Simulation summary

formula & space group & case & method & remark & result \\
\hline
clean TiN(100) & - & reaction [C4H9S]* + W(CO)6 → [C4H9S]W(CO)5* + CO at a full inhibitor layer of butanethiol (bound by BuSH → C4H9S* + ½ H2; 5.6 per nm²), less one molecule per cell,, 1.78 nm² slab cell, gas phase at 10 Pa & transition-state theory on optB88-vdW//r²SCAN+rVV10 & not checked against measurements; a higher saddle may lie on the way; a structure isn't fully relaxed; an unconfirmed saddle; the reference layer relaxed to a lower form; with estimated vibrations & Arrhenius activation energy of the reaction from the adsorbed state (250 °C) 2.99 eV; log10 of the rate constant of the reaction from the adsorbed state in s⁻¹ (250 °C) -18.1 \\
aqueous half-reaction [Fe(C3H4N2)(H2O)5]³⁺ + e⁻ ⇌ [Fe(C3H4N2)(H2O)5]²⁺ & - & ligand, in any protonation state: imidazole & ωB97M-V/C-PCM//B3LYP-D4 with no outer waters and a literature proton hydration energy & the same calculation in ωB97M-V/SMD missed its lab check & standard reduction potential vs SHE 2.26 V \\
gas-phase reaction [GaCl2(SMe)]2 → 2 GaCl2(SMe) & - & - & ωB97M-V//PBE0-D3(BJ) & not checked against measurements & dissociation enthalpy at 298 K 154.8 kJ/mol; Gibbs energy of reaction at 298 K and 1 bar 93 kJ/mol; Gibbs energy of reaction at 500 K and 1 bar 51 kJ/mol; Gibbs energy of reaction at 700 K and 1 bar 10 kJ/mol \\
amorphous In-Ga-Zn-O (In:Ga:Zn = 4:1:1) & - & O atom (bonded to 3 In and 1 Zn; 2.72 Å from the defect) at interstitial H (charge +1; as a hydroxyl; nearest metals In at 2.7 Å, Ga at 2.7 Å, In at 2.7 Å, In at 2.8 Å and In at 2.9 Å) & LAK on r²SCAN geometries & such values missed their lab check; a learned potential made the glass & quadrupole coupling C_Q of ¹⁷O 1.05 MHz \\
cyclo-C(CHCH3)CHCHCHCH/CoAl(110) (Al/Co termination) & - & - & rev-vdW-DF2 & - & zero-point energy change on adsorption 0 eV; net Bader charge on the adsorbate -0.87 e; work function change on adsorption (one adsorbate per 0.91 nm²) -1.02 eV; highest harmonic wavenumber of the adsorbate 3078 cm-1 \\
diamond cubic Si & Fd-3m & Au on Si's site next to Te on Si's site, net spin 1 μB at charge 0 and 0 μB at charge -1 & hybrid DFT (HSE06) & such values missed their lab check & relaxation energy (charge 0, from the geometry of charge -1) 0.15 eV; Huang Rhys factor (charge 0, from the geometry of charge -1) 9.9; effective phonon energy (charge 0, along the 0/-1 configuration coordinate) 15 meV; relaxation energy (charge -1, from the geometry of charge 0) 0.14 eV; Huang Rhys factor (charge -1, from the geometry of charge 0) 9.5; effective phonon energy (charge -1, along the 0/-1 configuration coordinate) 15 meV \\
protolytic elimination of HF from MoF6 + H2O2 to form Mo(OOH)F5 in the gas phase & - & - & ωB97X-D3(BJ) & - & Mo-O distance (new bond in the first product) 1.82 Å; Mo-O Mayer bond order (new bond in the first product) 1.28; Hirshfeld charge on the Mo in the first product 1.08 e; H-F distance (new bond in the second product) 0.93 Å; H-F Mayer bond order (new bond in the second product) 0.97 \\
tetragonal P42/nmc Hf0.5Zr0.5O2 with Be substituting 3.12% of the cation sites and charge-compensating vacancies on 1.56% of the O sites & - & epitaxially strained to the (001) plane of the polar phase at +2% biaxial strain, in its own lowest-energy orientation, single Zr16Hf15BeO63 SQS & r²SCAN+rVV10 & not checked against measurements; the tetragonal cell is distorted, and is tetragonal only on average & mean optical permittivity 4.75 \\
wurtzite gallium nitride & P63mc, #186 & oxygen interstitial defect, charge state +1, 1 unpaired electron & hybrid DFT (HSE06) & from a small supercell, whose images affect the defect strongly & distance from O to N (the nearest N) 1.34 Å; stretching force constant between O and N (the nearest N) 40.1 eV/Å²; distance from O to Ga (the nearest Ga) 1.93 Å; stretching force constant between O and Ga (the nearest Ga) 6.2 eV/Å²; distance from O to Ga (the 2nd nearest Ga) 1.94 Å; stretching force constant between O and Ga (the 2nd nearest Ga) 5.8 eV/Å² \\
Mo(110)-(2×1)-O (0.5 ML, threefold hollow sites) after adsorption of 7.2 F atoms/nm² & - & reaction HF(g) → F(surface) + 1/2 H2(g), lateral cell area of 1.12 nm² & rev-vdW-DF2//r²SCAN+rVV10 & r2SCAN+rVV10 missed its lab check; a rebuilt layer, which a real surface needn't reach & mean reaction energy (from zero up to this coverage) -1.00 eV \\
gaseous Ge(NCO)4 & - & - & PBE0-D3(BJ) & - & Ge-N distance (centre to ligand) 1.795 Å; intrinsic atomic orbital charge on the central Ge 1.55 e; Bader charge on the central Ge 2.41 e \\
substitutional F on the Se sublattice next to an adjacent V_Se in the same Se sublayer of unsupported monolayer 2H-WSe2 & - & - & hybrid DFT (HSE06) & - & most stable charge with Fermi level in mid gap 0.00 e; highest stable charge 1 e; lowest stable charge -1 e \\